Calculated properties

PBEsol run on TiLiAu [I4mm] (remark: not the ground state) finished: formation energy = -0.2 eV per atom
DD-r2SCANH run on Si6H16O4P2 [P-1, No. 2] finished: theoretical minimum direct band gap = 6.040 eV
HSE12 run on SrPb2Te3 (strontium lead telluride) [P-3m1, No. 164] finished: CBM effective mass = 0.19 m_e
BEEF-vdW run on L12 ZrIr3 [Pm-3m], at 2 GPa finished: stiffness matrix element C44 = 201.1 GPa, Poisson's ratio from the Hill-averaged bulk and shear moduli = 0.259, longitudinal sound speed in the polycrystalline material = 5.178 km s⁻¹, transverse wave speed cT in a polycrystalline solid = 2.954 km s⁻¹, ΘD (elastic) = 389.9 K
MACE-MPA-0 (machine-learned potential) run on Yb6TaO12 (ytterbium tantalum oxide) [R-3, No. 148] (remark: doubtful: this method may have relaxed the cell to another structure than the given one) finished: formation energy = -2.7 eV per atom
HSE06 run on Sc8AsP3Se4 [R-3m] finished: electronic DOS in a window of about ±0.4 eV centered on the Fermi energy = 0.313 states/eV per atom
LDA run on C4Cl3CoO4Si [R3, No. 146], 1.5 GPa (remark: doubtful) finished: hole conductivity effective mass (directional harmonic mean) = 8.225 m_e
MACE-MPA-0 (machine-learned potential) run on LiNbO3 (lithium niobium oxide) [R3m, No. 160] finished: stiffness matrix element C11 = 188.1 GPa, stiffness matrix element C12 = 107.8 GPa, stiffness matrix element C13 = 72.60 GPa, stiffness matrix element C33 = 176.1 GPa, stiffness matrix element C44 = -3.47 GPa